{"formula": "rhombohedral C₁₅Co₁₆GeO₄₈", "sg": "R32", "xc": "r2SCAN+U", "formation energy from the elements [eV per atom]": -1.51}
{"formula": "tetragonal Cu₂MoO₄", "sg": "I4₁/amd", "xc": "HSEsol", "formation energy from the elements [eV per atom]": -1.28}
{"formula": "cubic O₃RbTa", "xc": "r2SCAN", "formation energy from the elements [eV per atom]": -2.84}
{"formula": "orthorhombic GeSe", "sg": "Cmcm", "observed": "GeSe (Pnma): formation enthalpy = -50.3 kJ/mol (298.15 K)", "xc": "r2SCAN+rVV10", "formation energy from the elements [eV per atom]": -0.21}